DFT results

When chalcopyrite AgInS2 (I-42d) is calculated with DFT-r2SCAN, the formation energy E_f of the most favorable swap defect between two different elements is 1.24 eV.
We ran DFT-r2SCAN on Co2VGa (Fm-3m) and found that its formation energy E_f of the most favorable swap defect between two different elements is 1.39 eV.
We ran r2SCAN+rVV10 on RaMg₂Bi₂ (P-3m1) and found that its formation energy E_f of the most favorable swap defect between two different elements is 3.19 eV.
We ran DFT-r2SCAN on CoTaTe₂ (P3m1) and found that its formation energy E_f of the most favorable swap defect between two different elements is 4.39 eV.
When TlSbTe2 (R-3m) is calculated with r2SCAN+rVV10, the formation energy E_f of the most favorable swap defect between two different elements is 0.96 eV.